Simulation summary

We ran PET-OMAD-S (machine-learned potential) on SiGe7 in I-42m, No. 121 and found that its mean atomic volume is 22.4 Å3/atom.